V₅Au (Cmmm), (100) slab, 6.5 Å thin film / MACE-MPA-0 (machine-learned potential) / surface energy per unit area: 2.14 J m⁻²
Ca2NbN3 (C2/c), (001) surface, 5.3 Å film / DFT-PBEsol / surface energy per unit area: 1.33 J m⁻²
Ge2STe (P21/m), (010) surface, 6.0 Å film / SevenNet-l3i5 (machine-learned potential) / surface energy per unit area: 0.23 J m⁻²
PtPd₅ (C2/m), (010) slab, 16.5 Å thin film / PET-MAD-S 1.6 (machine-learned potential) / surface energy per unit area: 1.81 J m⁻²
Ba2P (Fd-3m), (110) surface, 11.6 Å film / MS-PBEl (remark: doubtful: it includes the strain energy of another functional's geometry) / surface energy per unit area: 0.45 J m⁻²
TiNb₂Mo (F-43m), (110) slab, 9.1 Å thin film / DFT-PBEsol / surface energy per unit area: 2.31 J m⁻²
ScRh₆Ga₅ (Cmmm), (010) slab, 19.2 Å thin film / DFT-HSE06 (remark: doubtful: it includes the strain energy of another functional's geometry) / surface energy per unit area: 1.56 J m⁻²
BaScAgS2Se (Cmcm), (110) surface, 11.5 Å film / MACE-MPA-0 (machine-learned potential) / surface energy per unit area: 0.38 J m⁻²
rutile molybdenum dioxide, (101) slab, 5.2 Å thin film / DFT (LDA) (remark: doubtful: it includes the strain energy of another functional's geometry) / surface energy per unit area: 0.82 J m⁻²
Ba₃GeO (Pnma), (100) slab, 11.3 Å thin film / MACE-MPA-0 (machine-learned potential) / surface energy per unit area: 0.31 J m⁻²
LaIn₃Bi₂ (C2/c), (001) slab, 18.4 Å thin film / DFT-r2SCAN / surface energy per unit area: 0.30 J m⁻²
Ti2Bi (I4/mmm), (100) surface, 8.1 Å film / DFT-r2SCAN (remark: doubtful: the cells may differ in a second way, such as a distortion that only some of them made, so their differences needn't come from the stated change) / surface energy per unit area: 1.35 J m⁻²